Within TM, HgSbOSe (space group C2) is found to have a mean electron effective mass of 0.31 electron masses. TiSn3S8 (space group R-3m) was studied in GAM, where its mean electron effective mass equals 0.77 electron masses. Within DFT-PBEsol, K2InCoO4 (space group Cm) (remark: doubtful) is found to have a mean electron effective mass of 7.65 electron masses. Within r2SCAN+SOC, ordered NaBr0.75I0.25 (space group Pm-3m) is found to have a mean electron effective mass of 0.32 electron masses. Ca2PtO4 (space group Pbam) was studied in DFT-r2SCAN, where its mean electron effective mass equals 1.02 electron masses. HgAlSeBr (space group Cm) was studied in mTASK (remark: doubtful), where its mean electron effective mass equals 0.38 electron masses. Within DFT-PBEsol, NaLiCdI4 (space group P2/m) is found to have a mean electron effective mass of 0.46 electron masses. ordered Cs0.5Rb0.5Na2CuS2 (space group Cmmm) was studied in r2SCAN+D4, where its mean electron effective mass equals 0.38 electron masses. CuFe2IO6 (space group R3) was studied in DFT-PBEsol (remark: doubtful), where its mean electron effective mass equals 2.33 electron masses. Within AM05, KSeAsS (space group Cc) is found to have a mean electron effective mass of 0.83 electron masses. Within DFT-PBEsol, CsCaBN2 (space group I-4m2) is found to have a mean electron effective mass of 0.49 electron masses. Within DFT-r2SCAN, Mg2Cd4SeSTe4 (space group C2) is found to have a mean electron effective mass of 0.12 electron masses. Within TASK, RbInS2 (space group I4/mcm) (remark: doubtful) is found to have a mean electron effective mass of 0.42 electron masses. Within DFT-r2SCAN, CaMg7Se8 (space group F-43m) is found to have a mean electron effective mass of 0.22 electron masses. Within DFT (LDA), Ga2Se5 (space group I4/m) is found to have a mean electron effective mass of 0.18 electron masses. Within mBJ, LiSrAs (space group P6_3/mmc) is found to have a mean electron effective mass of 0.47 electron masses. Within DFT-PBEsol, Cs2PbBr3I (space group I4mm) is found to have a mean electron effective mass of 0.25 electron masses. Within DFT-r2SCAN, AlVO4 (space group Cmcm) (remark: doubtful) is found to have a mean electron effective mass of 2.40 electron masses. Within TM, PdPt3S4 (space group Fmmm) (remark: doubtful: the gap is so narrow that the bands may be inverted) is found to have a mean electron effective mass of 0.84 electron masses. Within DFT-r2SCAN, LuCuO2 (space group R-3m) is found to have a mean electron effective mass of 0.68 electron masses. Within DFT-r2SCAN, KSrHgP (space group F-43m) is found to have a mean electron effective mass of 0.22 electron masses. Within optB88-vdW, K2LuGaO4 (space group P2/m) is found to have a mean electron effective mass of 0.32 electron masses. LaTeF (space group P63/mmc) was studied in DFT-r2SCAN, where its mean electron effective mass equals 0.34 electron masses. Within DFT-PBEsol, Cs6B2S5O (space group Pm) is found to have a mean electron effective mass of 0.64 electron masses.